Within r²SCAN, La₂Zn₆Sn₂Ge in Amm2, orthorhombic is found to have an average distance from Sn to its 5 nearest neighbors of 2.706 Å.